First-principles data

formula; case; method; remark; shift on doping of the lowest level into which the conduction band edge splits [eV]; spectral weight of the lowest level into which the conduction band edge splits [%]; shift on doping of the second-lowest level into which the conduction band edge splits [eV]; spectral weight of the second-lowest level into which the conduction band edge splits [%]
BP (F-43m) with C on 1.56% of the B sites (6.7×10²⁰ cm⁻³); periodic array of neutral dopants, at the undoped r2SCAN lattice, no spin-orbit coupling; LAK on r2SCAN geometries; not checked against measurements; -0.107; 79; 0.047; 14